Calculated properties

ωB97X-D3(BJ) gives gaseous Ru(PF3)2 (name: bis(trifluorophosphine)ruthenium) (remark: a ground state's spin is unsure) a Ru partial atomic charge (Hirshfeld) of 0.17 e, a Hirshfeld charge on each trifluorophosphine ligand of -0.08 e, a Ru Hirshfeld spin population of 1.71 and a Hirshfeld spin population on each trifluorophosphine ligand of 0.14.
optB88-vdW//rev-vdW-DF2 predicts that the reaction Al(C2H5)3F* → Al(C2H5)2F* + C2H5* on Al-terminated RuAl(100) (remark: the same calculation in rev-vdW-DF2 missed its lab check; no saddle, as the path falls straight to the products) has an E<sub>a</sub> along the proposed path (from the adsorbed reactant) of 0.05 eV.
HSE06 predicts that a pair made of substitutional yttrium on the hafnium site and a vacant oxygen site in baddeleyite-type HfO<sub>2</sub> (charge 0, spin 1/2, on the O site with 3 Hf at a mean 2.08 Å, about C1 symmetry, nucleus: O with 3 Hf at 2.05 to 2.11 Å, 2.11 Å from the atom with the most spin) (remark: the sign means little, as η is near 1) has an electric quadrupole interaction constant eQV_zz/h of O-17 of 1.37 MHz and a quadrupole asymmetry parameter of 0.93.
r2SCAN ΔSCF on r2SCAN+rVV10 geometries predicts that a Cl atom (bonded to In of the surface; accepting an H bond from O) of reacted SiMe3Cl (split into C3H9Si (on O) and Cl (on In)) on amorphous InGaZnO4 with 6.9 OH per nm² (coverage 0.86 per nm²) (remark: its lab check passed, but had no case like this; one small patch, and a learned potential made the glass; the surface is metastable, as it has a lower form; other products may be lower) has a Cl 2p3/2 BE (vs. E<sub>vac</sub> of the adsorbate-free surface, one-point calibration to experiment) of 203.58 eV.
scalar-relativistic LDA predicts that an isolated system of one neutral selenium atom and one neutral osmium atom (lowest-lying state found, measured from the free-atom dissociation limit) (remark: not checked against measurements; lacks spin-orbit coupling, which matters here) has an interaction energy ΔE<sub>int</sub> at 1.8 Å of -2.333 eV and an interaction energy ΔE<sub>int</sub> at 2 Å of -4.758 eV.
optB88-vdW//rev-vdW-DF2 gives the reaction TiCpCl3* + H* → TiCl3* + CpH* on N/Ti-terminated TiN(100) (remark: the same calculation in rev-vdW-DF2 missed its lab check; the saddle is only one stage's, and another may be higher; a lower minimum lies just before the saddle; DFT didn't follow the whole path) an activation energy relative to the separately adsorbed reactants of 0.16 eV.
transition-state theory on r2SCAN+rVV10 predicts that the reaction Ru(PhEt)(Et-chd) → Ru(PhEt)* + Et-chd (Ru(PhEt)(Et-chd) = (1-ethyl-1,4-cyclohexadiene)(ethylbenzene)ruthenium) at a full inhibitor layer of butylphosphonic acid (bound by BuPO3H2 + OH* → PC4H10O3* + H2O; 3.4 per nm²), less one molecule per cell, on amorphous SiO2 with 4.1 OH per nm² (1.45 nm² cell, gas at 10 Pa) (remark: not checked against measurements; from a constrained structure, not a true saddle; one patch of a glass that a learned potential made; the constraint may raise the top; the separated products may be too high; the slab has a lower form; the true top may be higher; with estimated vibrations) has a log10 of the net rate per site in s⁻¹ at 150 °C, ignoring competing reactions of -29.2, a log10 of the net rate per site in s⁻¹ at 250 °C, ignoring competing reactions of -24.0 and a log10 of the net rate per site in s⁻¹ at 350 °C, ignoring competing reactions of -20.5.
rev-vdW-DF2//r2SCAN+rVV10 predicts that the reaction H* + H* → H2(g) (recombinative desorption; both atoms leave one Ge atom) with both atoms from the first of two neighbouring top atoms that aren't dimerised (GeH-H and SnH-H) on hydrogen-passivated germanium (001) surface with 2×1 periodicity (lateral cell area of 2.56 nm²) (remark: not checked against measurements) has a reaction energy to the separated products of 0.37 eV and a reaction energy ΔE before by-product desorption, products adsorbed of 0.62 eV.
B2GP-PLYP-D3(BJ)//ωB97X-D3(BJ) predicts that the gas-phase dissociative ionization e⁻ + AsHBr2 → AsBr2⁺ + H + 2 e⁻ (remark: not checked against measurements) has a thermochemical threshold E<sub>th</sub>(0 K) of 11.00 eV.
r2SCAN+rVV10 + transition-state theory with a kT/h prefactor gives near-interface regular Si-Si bond in Si<sub>4</sub>O<sub>5</sub>N<sub>2</sub> on Si(001) (1.0 Å into the Si from interface 1, total charge 0, reaction: Si-Si + HF → Si-F + H-Si) (remark: one path at one site in one model; not checked against measurements) a log10 of the ZPE-corrected forward rate constant in s⁻¹ at 125 °C of -1.9, a log10 of the ZPE-corrected forward rate constant in s⁻¹ at 400 °C of 4.4, a log10 of the backward rate constant in s⁻¹, including ZPE correction, at 125 °C of -9.7 and a log10 of the backward rate constant in s⁻¹, including ZPE correction, at 400 °C of -0.2.
GGA-PBEsol predicts that hexagonal wurtzite Zn<sub>0.67</sub>Mg<sub>0.33</sub>O with 8.33% anion-site Se doping (0 GPa, Zn<sub>32</sub>Mg<sub>16</sub>O<sub>44</sub>Se<sub>4</sub> quasirandom supercell, single configuration) (remark: not checked against measurements) has a lattice parameter a of 3.302 angstrom and a unit-cell parameter c of 5.281 angstrom.
r2SCAN+rVV10 predicts that the reaction Co(C2H5)* + Cl* + C2H6(g) → Co(C2H5)2* + HCl(g) at a top Co atom (originally bonded to 5 Cl) on CoCl2(10-14) (1.49 nm² cell) (remark: not checked against measurements; another spin state is close in energy; its electronic state is in doubt) has an energy of reaction for ligand uptake of 1.81 eV.
GGA-PBEsol predicts that a periodic anatase TiO<sub>2</sub>/HfO<sub>2</sub> (001) heterostructure (3 and 1 cation planes in turn, stress-free, space group C2, the ideal anatase cell's axes a ≤ b) (remark: not checked against measurements; functionals disagree on whether it's polar; the cell is polar, so this may be a frozen ferroelectric's response) has a point-charge polarization with formal ionic charges of 3.7 μC cm⁻².
optB88-vdW//rev-vdW-DF2 predicts that adsorbed Ni(CH<sub>2</sub>CHCH<sub>2</sub>)<sub>2</sub> on Si-terminated NiSi<sub>2</sub>(111) (remark: the same calculation in rev-vdW-DF2 missed its lab check on binding energies) has a harmonic-oscillator adsorption free energy at 10 Pa, 200 °C of -1.57 eV, a harmonic-oscillator adsorption free energy at 10 Pa, 300 °C of -1.29 eV and a harmonic-oscillator adsorption free energy at 10 Pa, 400 °C of -1.01 eV.
r²SCAN predicts that an In atom (bonded to 4 O at 2.00 to 2.11 Å) (the lower in coupling of 2 such) in amorphous In-Ga-Zn oxide (In:Ga:Zn = 2:1:2) (defect-free, quenched sample 1) (remark: such values missed their lab check, which had only other elements; a learned potential made the glass) has a C_Q (e²qQ/h) of ¹¹⁵In of -253 MHz and a η (EFG) of 0.83.
harmonic transition-state theory on r2SCAN+rVV10//rev-vdW-DF2 gives the reaction MoCp(NO)* → Mo(NO)* + (Cp)* on Mo(110) (remark: the same calculation in rev-vdW-DF2 missed its lab check on barriers; a ligand is bound by another atom than usual; the path may rise further; only an estimate, as no saddle converged) a log10 of the backward rate constant in site⁻¹ s⁻¹ at 300 °C and unit coverages of 6.1.